{"formula": "amorphous Zn0.64W0.2Ge0.16O1.56", "xc": "r2SCAN+rVV10", "remark": "a learned potential made the glass", "density (d) [g/cm^3]": 5.673, "elastic modulus (E) [GPa]": 69.1, "mean cationic coordination number ⟨CN⟩": 4.50, "mean bond length [Å]": 1.924, "per-atom formation energy [eV atom⁻¹]": -1.82}
{"formula": "amorphous Ge0.16Sb0.2Se0.64", "xc": "r2SCAN+rVV10", "remark": "a learned potential made the glass", "density (d) [g/cm^3]": 4.679, "elastic modulus (E) [GPa]": 17.1, "average atomic coordination": 2.56, "mean bond length [Å]": 2.506, "per-atom formation energy [eV atom⁻¹]": -0.197}